[r2SCAN+rVV10 on r2SCAN geometries] interstitial Mo in amorphous Al2O3, ensemble mean over amorphous models, lowest-energy site in each (remark: not checked against measurements; a learned potential made the glass): transition level above valence band (+2/0) = 3.22 eV
[r2SCAN meta-GGA] amorphous ternary oxide containing gallium and zinc in a mole ratio of 5 to 1, Ga atom (neighbours O at 1.89, 1.95, 1.95, 1.99 and 2.02 Å; nearest metal Ga at 2.92 Å; 1.82 Å from the defect) at an O vacancy (charge +2; the missing O was bonded to 3 Ga; nearest metals Ga at 1.8 Å, Ga at 1.9 Å, Ga at 2.6 Å, Ga at 3.2 Å and Ga at 3.3 Å) (remark: not checked against measurements; a learned potential made the glass; includes a lasting rearrangement of the glass; without the cell's charged background, about 0.2 eV higher per unit of positive charge; with the core hole its sign may differ): initial-state Ga 1s binding-energy shift (relative to its element's mean in the defect-free film) = 0.43 eV, initial-state Ga 1s binding-energy shift (relative to the same atom without the defect) = 0.58 eV